Calculated properties

otherwise H-covered Si(110), band of the symmetric Si-H stretch of SiH3 bonded to Si (one mode per cell) at the reacting site before the step SiH3* → SiH* + H2(g) (at two bonded surface atoms (Si-SiH3 and Si-H)), 1.3 nm² cell by rev-vdW-DF2 → vibrational frequency in the harmonic approximation 2120 1/cm
4H-SiC [P6₃mc, hexagonal], complex formed by Si-site Ti and N in an interstitial position, 4H polytype, charge -1, Cs symmetry, local vibrational mode: the 3rd highest of 4, mostly of atoms other than the defect's N by PBEsol at r²SCAN's lattice → vibrational frequency in the harmonic approximation 988 1/cm